Computed values

scalar-relativistic CCSD(T) gives an isolated pair of neutral K and Ag atoms (lowest electronic state found, head-on collision, by centre-of-mass energy) (remark: not checked against measurements) an internuclear separation at closest approach for E = 1 eV of 2.044 angstrom, an internuclear separation at closest approach for E = 3 eV of 1.878 angstrom, an internuclear separation at closest approach for E = 10 eV of 1.615 angstrom, an internuclear separation at closest approach for E = 30 eV of 1.349 angstrom, an internuclear separation at closest approach for E = 100 eV of 1.053 angstrom and an internuclear separation at closest approach for E = 300 eV of 0.814 angstrom. scalar-relativistic Hartree-Fock predicts that a two-atom system of uncharged Zn and Pt in free space (lowest-energy state found, zero impact parameter, as a function of c.m. collision energy) (remark: not checked against measurements; lacks spin-orbit coupling, which matters here) has an internuclear separation at closest approach for E = 1 eV of 2.033 angstrom, an internuclear separation at closest approach for E = 3 eV of 1.874 angstrom, an internuclear separation at closest approach for E = 10 eV of 1.635 angstrom, an internuclear separation at closest approach for E = 30 eV of 1.402 angstrom and an internuclear separation at closest approach for E = 100 eV of 1.128 angstrom. scalar-relativistic LDA gives an isolated pair of neutral He and Pt atoms (lowest electronic state found, head-on collision, by centre-of-mass energy) (remark: not checked against measurements; lacks spin-orbit coupling, which matters here) an internuclear separation at closest approach for E = 1 eV of 1.349 angstrom, an internuclear separation at closest approach for E = 3 eV of 1.230 angstrom, an internuclear separation at closest approach for E = 10 eV of 1.058 angstrom, an internuclear separation at closest approach for E = 30 eV of 0.873 angstrom and an internuclear separation at closest approach for E = 100 eV of 0.658 angstrom. scalar-relativistic ωB97M-V predicts that a two-atom system of uncharged V and Sb in free space (lowest-energy state found, zero impact parameter, as a function of c.m. collision energy) (remark: not checked against measurements) has an internuclear separation at closest approach for E = 1 eV of 1.972 angstrom, an internuclear separation at closest approach for E = 3 eV of 1.866 angstrom, an internuclear separation at closest approach for E = 10 eV of 1.660 angstrom, an internuclear separation at closest approach for E = 30 eV of 1.414 angstrom, an internuclear separation at closest approach for E = 100 eV of 1.126 angstrom and an internuclear separation at closest approach for E = 300 eV of 0.855 angstrom. scalar-relativistic MP2 predicts that a two-atom system of uncharged Be and C in free space (lowest-energy state found, zero impact parameter, as a function of c.m. collision energy) (remark: not checked against measurements) has an internuclear separation at closest approach for E = 1 eV of 1.213 angstrom, an internuclear separation at closest approach for E = 3 eV of 1.131 angstrom, an internuclear separation at closest approach for E = 10 eV of 0.951 angstrom, an internuclear separation at closest approach for E = 30 eV of 0.711 angstrom, an internuclear separation at closest approach for E = 100 eV of 0.4548 angstrom and an internuclear separation at closest approach for E = 300 eV of 0.2929 angstrom. scalar-relativistic Hartree-Fock predicts that an isolated system of two neutral hydrogen atoms (lowest-energy state found, zero impact parameter, as a function of c.m. collision energy) (remark: not checked against measurements) has an internuclear separation at closest approach for E = 1 eV of 0.4125 angstrom, an internuclear separation at closest approach for E = 3 eV of 0.374 angstrom, an internuclear separation at closest approach for E = 10 eV of 0.2934 angstrom, an internuclear separation at closest approach for E = 30 eV of 0.1952 angstrom and an internuclear separation at closest approach for E = 100 eV of 0.0971 angstrom. scalar-relativistic LDA predicts that a two-atom system of uncharged Br and Ir in free space (lowest-energy state found, zero impact parameter, as a function of c.m. collision energy) (remark: not checked against measurements) has an internuclear separation at closest approach for E = 300 eV of 0.927 angstrom, an internuclear separation at closest approach for E = 1000 eV of 0.687 angstrom and an internuclear separation at closest approach for E = 3000 eV of 0.508 angstrom. scalar-relativistic Hartree-Fock predicts that an isolated pair of neutral Sc and Sn atoms (lowest electronic state found, head-on collision, by centre-of-mass energy) (remark: not checked against measurements) has an internuclear separation at closest approach for E = 1 eV of 2.265 angstrom, an internuclear separation at closest approach for E = 3 eV of 2.106 angstrom, an internuclear separation at closest approach for E = 10 eV of 1.777 angstrom, an internuclear separation at closest approach for E = 30 eV of 1.465 angstrom, an internuclear separation at closest approach for E = 100 eV of 1.135 angstrom and an internuclear separation at closest approach for E = 300 eV of 0.850 angstrom. scalar-relativistic CCSD(T) gives an isolated pair of neutral B and Hf atoms (lowest electronic state found, head-on collision, by centre-of-mass energy) (remark: not checked against measurements) an internuclear separation at closest approach for E = 1000 eV of 0.4118 angstrom and an internuclear separation at closest approach for E = 3000 eV of 0.2683 angstrom. scalar-relativistic Hartree-Fock predicts that an isolated pair of neutral As and Rh atoms (lowest electronic state found, head-on collision, by centre-of-mass energy) (remark: not checked against measurements) has an internuclear separation at closest approach for E = 3 eV of 1.850 angstrom, an internuclear separation at closest approach for E = 10 eV of 1.611 angstrom, an internuclear separation at closest approach for E = 30 eV of 1.372 angstrom, an internuclear separation at closest approach for E = 100 eV of 1.115 angstrom, an internuclear separation at closest approach for E = 300 eV of 0.876 angstrom and an internuclear separation at closest approach for E = 1000 eV of 0.630 angstrom. scalar-relativistic MP2 predicts that a two-atom system of uncharged Cd and La in free space (lowest-energy state found, zero impact parameter, as a function of c.m. collision energy) (remark: not checked against measurements) has an internuclear separation at closest approach for E = 3000 eV of 0.530 angstrom. scalar-relativistic PBE0 predicts that a two-atom system of uncharged Ni and Pt in free space (lowest-energy state found, zero impact parameter, as a function of c.m. collision energy) (remark: not checked against measurements; lacks spin-orbit coupling, which matters here) has an internuclear separation at closest approach for E = 1 eV of 1.745 angstrom, an internuclear separation at closest approach for E = 3 eV of 1.674 angstrom, an internuclear separation at closest approach for E = 10 eV of 1.528 angstrom, an internuclear separation at closest approach for E = 30 eV of 1.332 angstrom and an internuclear separation at closest approach for E = 100 eV of 1.088 angstrom. scalar-relativistic MP2 gives an isolated pair of neutral Fe and Lu atoms (lowest electronic state found, head-on collision, by centre-of-mass energy) (remark: not checked against measurements; far from CCSD(T), as second order isn't enough) an internuclear separation at closest approach for E = 30 eV of 1.224 angstrom. scalar-relativistic ωB97M-V gives an isolated pair of neutral Be and Zn atoms (lowest electronic state found, head-on collision, by centre-of-mass energy) (remark: not checked against measurements) an internuclear separation at closest approach for E = 1000 eV of 0.2985 angstrom and an internuclear separation at closest approach for E = 3000 eV of 0.1814 angstrom. scalar-relativistic r2SCAN gives a two-atom system of uncharged S and Pt in free space (lowest-energy state found, zero impact parameter, as a function of c.m. collision energy) (remark: not checked against measurements) an internuclear separation at closest approach for E = 300 eV of 0.828 angstrom, an internuclear separation at closest approach for E = 1000 eV of 0.593 angstrom and an internuclear separation at closest approach for E = 3000 eV of 0.418 angstrom. scalar-relativistic r2SCAN predicts that a two-atom system of uncharged O and F in free space (lowest-energy state found, zero impact parameter, as a function of c.m. collision energy) (remark: not checked against measurements) has an internuclear separation at closest approach for E = 3000 eV of 0.1465 angstrom. scalar-relativistic PBE0 predicts that a two-atom system of uncharged F and La in free space (lowest-energy state found, zero impact parameter, as a function of c.m. collision energy) (remark: not checked against measurements) has an internuclear separation at closest approach for E = 1000 eV of 0.4912 angstrom. scalar-relativistic PBE0 gives a two-atom system of uncharged Na and Cu in free space (lowest-energy state found, zero impact parameter, as a function of c.m. collision energy) (remark: not checked against measurements) an internuclear separation at closest approach for E = 1 eV of 1.738 angstrom, an internuclear separation at closest approach for E = 3 eV of 1.580 angstrom, an internuclear separation at closest approach for E = 10 eV of 1.333 angstrom, an internuclear separation at closest approach for E = 30 eV of 1.100 angstrom, an internuclear separation at closest approach for E = 100 eV of 0.859 angstrom and an internuclear separation at closest approach for E = 300 eV of 0.634 angstrom. scalar-relativistic Hartree-Fock predicts that a two-atom system of uncharged Al and Ar in free space (lowest-energy state found, zero impact parameter, as a function of c.m. collision energy) (remark: not checked against measurements) has an internuclear separation at closest approach for E = 1000 eV of 0.4211 angstrom and an internuclear separation at closest approach for E = 3000 eV of 0.2548 angstrom. scalar-relativistic CCSD(T) predicts that a two-atom system of uncharged Tc and Lu in free space (lowest-energy state found, zero impact parameter, as a function of c.m. collision energy) (remark: not checked against measurements) has an internuclear separation at closest approach for E = 10 eV of 1.551 angstrom, an internuclear separation at closest approach for E = 30 eV of 1.369 angstrom, an internuclear separation at closest approach for E = 100 eV of 1.139 angstrom, an internuclear separation at closest approach for E = 300 eV of 0.926 angstrom, an internuclear separation at closest approach for E = 1000 eV of 0.701 angstrom and an internuclear separation at closest approach for E = 3000 eV of 0.520 angstrom. scalar-relativistic ωB97M-V predicts that an isolated pair of neutral Ga and Sr atoms (lowest electronic state found, head-on collision, by centre-of-mass energy) (remark: not checked against measurements) has an internuclear separation at closest approach for E = 1000 eV of 0.610 angstrom and an internuclear separation at closest approach for E = 3000 eV of 0.4258 angstrom. scalar-relativistic r2SCAN predicts that a two-atom system of uncharged Br and Hg in free space (lowest-energy state found, zero impact parameter, as a function of c.m. collision energy) (remark: not checked against measurements) has an internuclear separation at closest approach for E = 1 eV of 2.035 angstrom, an internuclear separation at closest approach for E = 3 eV of 1.910 angstrom, an internuclear separation at closest approach for E = 10 eV of 1.703 angstrom, an internuclear separation at closest approach for E = 30 eV of 1.468 angstrom, an internuclear separation at closest approach for E = 100 eV of 1.191 angstrom and an internuclear separation at closest approach for E = 300 eV of 0.951 angstrom. scalar-relativistic ωB97M-V predicts that a two-atom system of uncharged B and Xe in free space (lowest-energy state found, zero impact parameter, as a function of c.m. collision energy) (remark: not checked against measurements) has an internuclear separation at closest approach for E = 1 eV of 2.181 angstrom, an internuclear separation at closest approach for E = 3 eV of 1.839 angstrom, an internuclear separation at closest approach for E = 10 eV of 1.498 angstrom, an internuclear separation at closest approach for E = 30 eV of 1.214 angstrom, an internuclear separation at closest approach for E = 100 eV of 0.897 angstrom and an internuclear separation at closest approach for E = 300 eV of 0.639 angstrom. scalar-relativistic ωB97M-V predicts that a two-atom system of uncharged Ar and W in free space (lowest-energy state found, zero impact parameter, as a function of c.m. collision energy) (remark: not checked against measurements; lacks spin-orbit coupling, which matters here) has an internuclear separation at closest approach for E = 1 eV of 2.265 angstrom, an internuclear separation at closest approach for E = 3 eV of 1.951 angstrom, an internuclear separation at closest approach for E = 10 eV of 1.656 angstrom, an internuclear separation at closest approach for E = 30 eV of 1.384 angstrom and an internuclear separation at closest approach for E = 100 eV of 1.084 angstrom. scalar-relativistic MP2 gives an isolated pair of neutral Fe and W atoms (lowest electronic state found, head-on collision, by centre-of-mass energy) (remark: not checked against measurements) an internuclear separation at closest approach for E = 300 eV of 0.838 angstrom, an internuclear separation at closest approach for E = 1000 eV of 0.637 angstrom and an internuclear separation at closest approach for E = 3000 eV of 0.4624 angstrom. scalar-relativistic PBE0 gives a two-atom system of uncharged Kr and Rh in free space (lowest-energy state found, zero impact parameter, as a function of c.m. collision energy) (remark: not checked against measurements) an internuclear separation at closest approach for E = 1000 eV of 0.652 angstrom and an internuclear separation at closest approach for E = 3000 eV of 0.4658 angstrom. scalar-relativistic r2SCAN gives a two-atom system of uncharged Cu and La in free space (lowest-energy state found, zero impact parameter, as a function of c.m. collision energy) (remark: not checked against measurements; r2SCAN's free La atom has a configuration that isn't the lowest in CCSD(T)) an internuclear separation at closest approach for E = 1 eV of 1.850 angstrom, an internuclear separation at closest approach for E = 3 eV of 1.745 angstrom, an internuclear separation at closest approach for E = 10 eV of 1.559 angstrom, an internuclear separation at closest approach for E = 30 eV of 1.342 angstrom and an internuclear separation at closest approach for E = 100 eV of 1.086 angstrom. scalar-relativistic PBE0 predicts that an isolated pair of neutral H and F atoms (lowest electronic state found, head-on collision, by centre-of-mass energy) (remark: not checked against measurements) has an internuclear separation at closest approach for E = 1000 eV of 0.0823 angstrom. scalar-relativistic MP2 predicts that an isolated pair of neutral As and Lu atoms (lowest electronic state found, head-on collision, by centre-of-mass energy) (remark: not checked against measurements) has an internuclear separation at closest approach for E = 1 eV of 1.875 angstrom, an internuclear separation at closest approach for E = 3 eV of 1.797 angstrom, an internuclear separation at closest approach for E = 10 eV of 1.627 angstrom, an internuclear separation at closest approach for E = 30 eV of 1.395 angstrom, an internuclear separation at closest approach for E = 100 eV of 1.129 angstrom and an internuclear separation at closest approach for E = 300 eV of 0.891 angstrom. scalar-relativistic LDA predicts that a two-atom system of uncharged Se and Sn in free space (lowest-energy state found, zero impact parameter, as a function of c.m. collision energy) (remark: not checked against measurements) has an internuclear separation at closest approach for E = 1 eV of 1.763 angstrom, an internuclear separation at closest approach for E = 3 eV of 1.713 angstrom, an internuclear separation at closest approach for E = 10 eV of 1.590 angstrom, an internuclear separation at closest approach for E = 30 eV of 1.399 angstrom, an internuclear separation at closest approach for E = 100 eV of 1.137 angstrom and an internuclear separation at closest approach for E = 300 eV of 0.904 angstrom. scalar-relativistic MP2 gives a two-atom system of uncharged Sr and Cs in free space (lowest-energy state found, zero impact parameter, as a function of c.m. collision energy) (remark: not checked against measurements) an internuclear separation at closest approach for E = 1000 eV of 0.706 angstrom and an internuclear separation at closest approach for E = 3000 eV of 0.4986 angstrom. scalar-relativistic LDA gives a two-atom system of uncharged S and Ga in free space (lowest-energy state found, zero impact parameter, as a function of c.m. collision energy) (remark: not checked against measurements) an internuclear separation at closest approach for E = 1000 eV of 0.4939 angstrom and an internuclear separation at closest approach for E = 3000 eV of 0.3278 angstrom.